Computed values

Ti3GaC [Cmcm]
functional: PET-OMAD-S (machine-learned potential)
average volume per atom: 14 Å³ per atom